{"formula": "monoclinic Bi2AsS2(20-3) slab", "sg": "C2/m, no. 12", "case": "outermost layer S, subsurface S and As, from the bulk band edges", "xc": "r²SCAN+rVV10", "VBM depth below vacuum [eV]": 5.21}
{"formula": "V2Si", "sg": "Pnma", "case": "(100) surface, ending in Si over V", "xc": "DFT-r2SCAN", "surface formation energy [J/m2]": 2.78}
{"formula": "ScPSe2S2", "sg": "P-1", "xc": "r²SCAN+rVV10", "single-layer thickness (outermost atoms, center to center) [Å]": 5.11, "basal spacing of the crystal [Å]": 6.90, "minimum interatomic separation between neighbouring layers [Å]": 3.63}
{"formula": "monoclinic InGaZnO4 (IGZO)", "sg": "P2/m, no. 10", "case": "Si dopant on a Ga site adjacent to a Ga monovacancy (SiGa–VGa), atomically ordered alloy", "xc": "DFT-r2SCAN", "remark": "the host may rearrange around Si_Ga–v_Ga(+1); Si_Ga–v_Ga can rearrange into a lower defect", "metastable ε(+/0) − E_v [eV]": 0.18}
{"formula": "monoclinic SrTa2O6 (strontium metatantalate)", "sg": "C2/m, no. 12", "case": "(010) facet, outermost layer SrTa2O6, subsurface SrTa2O6, from the bulk band edges", "xc": "DFT-HSE06", "EA [eV]": 1.92}
{"formula": "monoclinic PuIBr", "sg": "C2/m, no. 12", "xc": "r²SCAN+rVV10", "exfoliation energy [meV/Å^2]": 13.6, "exfoliation energy E_exf [meV atom⁻¹]": 66, "Fermi-level DOS of the isolated layer [per eV per atom]": 0.65, "monolayer work function [eV]": 4.00}
{"formula": "orthorhombic Sr(OH)2 (strontium hydroxide)", "sg": "Pnma, no. 62", "case": "Y dopant on a Sr site (YSr), in the growth environment that most promotes this defect", "xc": "r²SCAN with HSE06 band edges", "defect formation energy ΔH_D,q (q = +1, E_F = E_V) [eV]": -2.79, "defect formation energy ΔH_D,q (q = 0, E_F = E_V) [eV]": 2.87, "defect formation energy ΔH_D,q (q = -1, E_F = E_V) [eV]": 8.61}
{"formula": "luzonite-type InGa3P4(110) slab", "case": "outermost layer InGaP2, subsurface P, from the bulk band edges", "xc": "DFT-r2SCAN", "VBM depth below vacuum [eV]": 5.35}
{"formula": "monoclinic SbAsO4", "sg": "P2_1/m, no. 11", "xc": "r²SCAN+rVV10", "electron affinity E_EA of the free-standing monolayer [eV]": 2.59, "single-layer thickness (outermost atoms, center to center) [Å]": 3.28, "basal spacing of the crystal [Å]": 5.29, "minimum interatomic separation between neighbouring layers [Å]": 2.89}
{"formula": "4H-silicon carbide", "sg": "P6_3mc, no. 186", "case": "Mg dopant on a Si site adjacent to a N dopant on a C site (MgSi–NC)", "xc": "DFT-r2SCAN", "lowest obtained energy ΔE_min at 3.61 Å defect spacing and charge -1, measured from the closest-pair configuration [eV]": 1.24}
{"formula": "monoclinic TiGe2O6", "sg": "C2/c, no. 15", "case": "Ge-on-Ti antisite (GeTi)", "xc": "r²SCAN with HSE06 band edges", "remark": "further charges may be stable", "number of unpaired electrons per defect of charge +1": 1, "number of unpaired electrons per defect of charge 0": 0.00}
{"formula": "tetragonal MgBeSe2", "sg": "I-42d, no. 122", "case": "Be-on-Mg antisite (BeMg), in the growth environment that most promotes this defect", "xc": "r²SCAN with HSE06 band edges", "defect formation enthalpy with the Fermi energy at midgap [eV]": 0.30}
{"formula": "wolframite-type ScNbO4", "sg": "P2/c", "case": "W on Nb's site", "xc": "DFT-HSE06", "luminescence band width at 300 K for capture of a hole by the defect with charge 0 [eV]": 0.72}
{"formula": "orthorhombic Y4C5", "sg": "Pbam, no. 55", "case": "dilute O dopant on a C site (OC)", "xc": "DFT-r2SCAN", "solution energy at the solubility limit [eV]": 0.97, "volume change of the host lattice [Å³ per solute atom]": -7.3}
{"formula": "tetragonal SiSe2 (silicon diselenide)", "sg": "I4/mcm, no. 140", "case": "F dopant on a Se site (FSe)", "xc": "DFT-HSE06", "ε(+/0) − E_v [eV]": 0.70, "E_c − ε(+/0) [eV]": 1.80, "ε(0/−) − E_v [eV]": 1.80, "E_c − ε(0/−) [eV]": 0.71}
{"formula": "tetragonal AlTaO4 (aluminum tantalate)", "sg": "I4_1md, no. 109", "case": "Cl dopant on an O site (ClO), 8b position, fractional coordinates 0, 0.2, 0.25", "xc": "r²SCAN with HSE06 band edges", "remark": "further charges may be stable", "number of unpaired electrons per defect of charge +1": 0.00, "number of unpaired electrons per defect of charge 0": 1}
{"formula": "tetragonal CaNi2Ge2(103) slab", "sg": "I4/mmm, no. 139", "case": "outermost layer Ni, subsurface Ge", "xc": "DFT-r2SCAN", "surface formation energy [J/m2]": 1.05}
{"formula": "tetragonal Nb4Co4Si7(110) slab", "sg": "I4/mmm, no. 139", "case": "outermost layer half a plane of Si, subsurface 2 Si and Nb", "xc": "DFT-r2SCAN", "work function φ [eV]": 4.96}
{"formula": "ZnSb2O4", "sg": "P42/mbc", "case": "Zn on Sb's site, in the growth that favours it most", "xc": "r²SCAN with HSE06 band edges", "defect formation energy ΔH_D,q (q = +1, E_F = E_V) [eV]": 1.86, "defect formation energy ΔH_D,q (q = 0, E_F = E_V) [eV]": 2.28, "defect formation energy ΔH_D,q (q = -1, E_F = E_V) [eV]": 3.33}
{"formula": "xenotime yttrium phosphate", "case": "Mg dopant on an Y site (MgY), in the growth environment that most promotes this defect", "xc": "r²SCAN with HSE06 band edges", "remark": "further charges may be stable", "defect formation enthalpy with the Fermi energy at midgap [eV]": -0.29}
{"formula": "rhombohedral Bi2Te3", "sg": "R-3m", "case": "Bi vacancy", "xc": "r²SCAN+rVV10 with HSE06 band edges", "ε(+/3−) − E_v [eV]": 0.30, "E_c − ε(+/3−) [eV]": 0.55}
{"formula": "monoclinic Gd5Ru2O12(100) slab", "sg": "C2/m, no. 12", "case": "outermost layer 2 Gd, subsurface 2 O", "xc": "DFT-r2SCAN", "directionally averaged tensile surface stress [N/m]": 0.3}
{"formula": "alpha-Zn3(PO4)2", "sg": "C2/c", "case": "(001) surface, ending in ZnO over O, from the bulk band edges", "xc": "DFT-HSE06", "VBM depth below vacuum [eV]": 9.33}
{"formula": "orthorhombic Ce2NCl3(011) slab", "sg": "Ibam, no. 72", "case": "outermost layer Ce, subsurface Cl", "xc": "r²SCAN+U", "surface formation energy [J/m2]": 0.54}